Compound  Symmetry  System  Method  Remark  Result  experiment
Al₂SmC₂  Pnma  -  r²SCAN  -  K0 149 GPa  -
Ir₂Fe₆ThBaSb₂₄ (11-20)  R-3  no spin  r²SCAN  -  γ_surf 1.08 J/m²  -
InFeCu₂Se₄  P-4m2  -  r²SCAN  -  magnetic moment 0.00 μB per atom  -
TiAuIn  F-43m  (331) surface  r²SCAN  may be polar  γ_surf 1.46 J/m²  -
Cd₇MgTe₈ (110)  F-43m  -  r2SCAN+rVV10  -  γ_surf 0.39 J/m²  -
lutetia (Lu₂O₃)  R-3c  temperature: 300  Boltzmann equation in PET-MAD, on a structure that the potential relaxed and DFT didn't  -  κC/(κP + κC) at 300 K (phonon BTE, ML potential) 2.01 %; four-phonon scattering rate normalized to the total rate for heat-carrying phonons at 300 K (BTE with MLP force constants) 5.0 %; mean free path above which phonons carry half of the heat at 300 K (Boltzmann transport, machine-learned potential) 119.5 nm; a-axis lattice thermal conductivity at 300 K (BTE, machine-learned potential) 14.18 W/mK; lattice contribution to the thermal conductivity along b at 300 K (Boltzmann transport, ML interatomic potential) 14.18 W/mK; c-axis κ_lat at 300 K from Boltzmann transport with a machine-learned force field 15.08 W/mK  Lu2O3 (bixbyite, Ia-3): thermal conductivity = 12.5 W/(m K) (303 K, undoped), thermal conductivity = 12.5 W/(m K) (298 K)
Al₂NaKTe₄  P4/mcc  -  r2SCAN+rVV10  -  modulus of elasticity in shear 15 GPa; Young's modulus of elasticity 38 GPa  -
Ga₄ZnP₄S  R3m  -  HSE06 with spin-orbit coupling where it matters, at 300 K  -  electron density-of-states effective mass (HSE06) 1.69 m0  -